Compound  System  Functional  Nuclear quadrupole coupling constant (NQCC) of gallium-69 [MHz]  Voronoi atomic spin population ρ [electrons]
GaN  iron–fluorine complex (Fe_Ga–F_N), charge +1, spin 2, about Cs symmetry, nucleus: Ga with 4 N at 1.92 to 1.96 Å, 3.21 Å from the atom with the most spin, mean of 2 alike  DD-PBE0 on HSE06 geometries  6.06  0.009
monoclinic Ga2O3  lithium–aluminum complex (Li_Ga–Al_Ga), charge -1, spin 1/2, on the Ga site with 4 O at a mean 1.84 Å and the Ga site with 6 O at a mean 2.00 Å, about C1 symmetry, nucleus: Ga with 4 O at 1.83 to 1.86 Å, 4.27 Å from the atom with the most spin  PBEsol on HSE06 geometries  14.5  -0.001